{"compound": "Ca₂CrTaO₆ (001)", "space_group": "P2₁/c, monoclinic", "system": "on: cation", "method": "r2SCAN+U", "adsorption energy of NH3 on a metal or metalloid ion [eV]": -1.26}
{"compound": "Sc3Cu2Ga", "space_group": "P-3m1", "system": "(11-20) surface", "method": "PET-MAD", "adsorption energy of whole H2O by a learned potential, which relaxed the structures [eV]": -1.02}
{"compound": "BiScO₄", "space_group": "P2/c, monoclinic", "method": "PBEsol", "net moment [μB per atom]": 0.00}
{"compound": "Li₄CoSbO₆", "space_group": "C2, monoclinic", "method": "r2SCAN+U", "energy of formation [eV per atom]": -1.97}
{"compound": "ordered Hf₀.₂₅Zr₀.₇₅N", "space_group": "Pm3̄m, cubic", "method": "r2SCAN", "density [g/cm³]": 8.84, "cohesive energy [eV/atom]": 7.24, "states at Fermi level [per eV per atom]": 0.32}
{"compound": "Sc₃CoC₄", "space_group": "Immm, orthorhombic", "method": "r2SCAN", "energy of formation [eV per atom]": -0.54}
{"compound": "Sc₂TlC", "space_group": "P6₃/mmc, hexagonal", "method": "r2SCAN", "density [g/cm³]": 6.82, "cohesive energy [eV/atom]": 5.08, "states at Fermi level [per eV per atom]": 0.237}
{"compound": "Hf₄Co₂In₅ (101̄)", "space_group": "P2/m, monoclinic", "method": "r2SCAN", "work function [eV]": 4.49}